Computed values

compound; space group; functional; calculated lowest direct bandgap [eV]
Mg5S3Se2; No. 160; HSEsol; 3.629
TaVO5; No. 12; HSEsol; 2.858